Simulation summary

With r2SCAN shifted to the HSE06 gap, we obtain for orthorhombic CaTa<sub>2</sub>N<sub>4</sub> (space group Cmcm, No. 63) a calculated absorption onset relative to the band gap of 0.52 eV, a direct-transition absorption onset at α = 10 × 10⁴ cm⁻¹ of 2.31 eV, a 589 nm absorption coefficient due to k-conserving transitions of 5.3 per μm and an ideal solar cell efficiency η (thickness L = 0.5 μm, direct absorption) of 18.0 %.